DFT results

At the HSE06 on r²SCAN geometries level, a Zn atom (bonded to 4 O; 3.62 Å from the defect) at interstitial H (charge -1; as H on metal; nearest metals In at 1.9 Å, In at 2.0 Å, Zn at 2.2 Å, Ga at 3.2 Å and Zn at 3.3 Å) in low-density a-InGaZnO4 (ρ = 5.53 g/cm³) (remark: such values missed their lab check; a learned potential made the glass; usually not the lowest form at this charge) shows a nuclear quadrupole coupling constant C_Q of ⁶⁷Zn of 29.1 MHz.